Computed values

Ta2NbN3 in P63/mmc / PET-OMat-S (machine-learned potential) / atomic volume: 11.0 Å3/atom